Formula & Symmetry & Case & Theory & Remark & Result \\
\hline
Zr5N2 & C2/c & interstitial B & r2SCAN meta-GGA & - & E$_{b}$ of one added B atom 0.66 eV; excess volume of the cell with one added B atom over the pristine cell 5.1 Å^3; total magnetic moment of the cell with one extra B atom relative to the pristine cell 0.00 μ_B \\
TaTe$_{4}$ & P4/ncc, tetragonal & B interstitial & r2SCAN+rVV10 & - & E$_{b}$ of one added B atom -1.87 eV; excess volume of the cell with one added B atom over the pristine cell 19.1 Å^3; total magnetic moment of the cell with one extra B atom relative to the pristine cell 0.00 μ_B \\
Hf$_{7}$As$_{4}$ & C2/m, monoclinic & B interstitial & r2SCAN meta-GGA & - & E$_{b}$ of one added B atom -0.11 eV; excess volume of the cell with one added B atom over the pristine cell 7.6 Å^3; total magnetic moment of the cell with one extra B atom relative to the pristine cell -0.80 μ_B \\
Nb2Mo2AlC3 & P63/mmc & interstitial B & r2SCAN meta-GGA & with one C atom pushed out of its site & E$_{b}$ of one added B atom -0.46 eV; excess volume of the cell with one added B atom over the pristine cell 3.2 Å^3 \\